Calculated properties

DFT (r2SCAN) gives the (111) surface of La4IrO7 (C2/m) a surface energy of 0.9 J/m2. DFT (r2SCAN) predicts that Ag₂CdSnSe₂S₂ (111̄) (C2) has a surface energy of 0.3 J/m2. DFT (r2SCAN) gives YHf₃N₄ (101̄2) (P6₃/mmc) a surface energy of 1.9 J/m2. DFT (r2SCAN) gives the (10-10) surface of Gd3Pd4 (R-3) a surface energy of 1.2 J/m2. DFT (r2SCAN) gives Hf₃CoGe₃ (001) (C2/m) (no spin) a surface energy of 1.6 J/m2. DFT (r2SCAN) predicts that the (311) surface plane of titanium(II) oxide (TiO) (Fm3̄m) (remark: perhaps lowered by a distortion) has a surface energy of 0.9 J/m2. DFT (r2SCAN) predicts that Li₃Mg₈Ag (221) (C2/m) has a surface energy of 0.8 J/m2. r2SCAN+rVV10 predicts that Ca₂Si₅N₈ (110) (Cc) has a surface energy of 2.0 J/m2. DFT (r2SCAN) gives NaInCl₃ (0001) (R3) a surface energy of 0.1 J/m2. DFT (r2SCAN) gives Gd₂SiI₂ (0001) (P3̄m1) a surface energy of 0.0 J/m2. DFT (r2SCAN) gives fcc iridium (111) (Fm3̄m) a surface energy of 2.5 J/m2. DFT (r2SCAN) gives AgZnInSe₃ (110) (I4̄2d) a surface energy of 0.3 J/m2. DFT (r2SCAN) gives the (111) surface of CaCuGe2 (Cmcm) a surface energy of 0.8 J/m2. DFT (r2SCAN) predicts that SrO₃ (001) (Aea2) (remark: may be polar) has a surface energy of 1.0 J/m2. DFT (r2SCAN) gives the (501) surface of Nb4Ni4Si7 (I4/mmm) (no spin) a surface energy of 2.1 J/m2. r2SCAN+rVV10 gives Mg₂CdZn₂Te₅ (001) (I4̄m2) a surface energy of 0.5 J/m2. DFT (r2SCAN) gives clathrate-I Ge₁₉Sb₄I₄ (110) (remark: may be polar) a surface energy of 0.7 J/m2. DFT (r2SCAN) gives the (110) surface of Ca2GaPN4 (Pmn21) a surface energy of 0.6 J/m2. r2SCAN+rVV10 gives BaDyCuTe₃ (130) (Cmcm) a surface energy of 0.5 J/m2. DFT (r2SCAN) predicts that the (010) surface plane of strontium pyroniobate (Sr₂Nb₂O₇) (C2/m) has a surface energy of 0.7 J/m2. r2SCAN+rVV10 predicts that AuSiP (011̄2) (R3m) (remark: may be polar) has a surface energy of 1.2 J/m2. DFT (r2SCAN) gives Ti₅Ru (110) (C2/m) a surface energy of 2.2 J/m2. DFT (r2SCAN) predicts that Ag₃PbF₆ (011̄8) (R3̄) has a surface energy of 0.2 J/m2. DFT (r2SCAN) predicts that La₂Fe₂S₅ (041) (Cmc2₁) (remark: may be polar) has a surface energy of 0.7 J/m2.